Computed values

Within rMS-RPBEl, the SrLaCo (0 0 1) surface [Cmcm] (film thickness 9.8 Å) is found to have a density of states within about 0.2 eV of the Fermi level of 0.922 states/eV per atom. Ca2PtO4 [Pbam] was studied in r²SCAN+rVV10, where its calculated band gap equals 1.39 eV.